Calculated properties

erbium-doped Hf0.5Zr0.5O2, monoclinic P21/c polymorph, 6.25% cation-site substitution, 1.56% of O sites vacant as compensation, film constrained in plane to the (001) net of the polar phase, biaxially strained by -2%, own lowest-energy orientation, alloy modeled by one Hf15Zr15Er2O63 SQS by HSE06 on r²SCAN+rVV10 geometries (remark: not checked against measurements; 4f levels left out) => theoretical bandgap energy (counting any defect levels) 5.25 eV
manganese-doped Hf0.5Zr0.5O2, monoclinic P21/c polymorph, 9.38% cation-site substitution, 4.69% of O sites vacant as compensation, relaxed lattice parameters and positions (zero stress), one Zr15Hf14Mn3O61 SQS, no configurational averaging by HSE06 (remark: not checked against measurements) => theoretical bandgap energy (counting any defect levels) 3.43 eV
anatase TiO2 supercell of 8 formula units containing 2 W substituted for Ti and 1 Ti vacancy, most stable configuration found, fully relaxed cell, P2 symmetry by LDA (remark: not checked against measurements) => theoretical bandgap energy 1.64 eV
gadolinium-doped Hf0.5Zr0.5O2, monoclinic P21/c polymorph, 6.25% cation-site substitution, 1.56% of O sites vacant as compensation, relaxed lattice parameters and positions (zero stress), one Hf15Zr15Gd2O63 SQS, no configurational averaging by HSE06 (remark: not checked against measurements; 4f levels left out) => theoretical bandgap energy (counting any defect levels) 5.39 eV